First-principles data

- c-BN, Mg(B)–Si(B) complex, +1 charge state, S = 1/2, symmetry close to Cs: r2SCAN on HSE06 geometries integrated spin density summed over all B sites -0.02 electrons, integrated spin density summed over all Mg sites 0.02 electrons, integrated spin density summed over all N sites 0.99 electrons, integrated spin density summed over all Si sites 0.00 electrons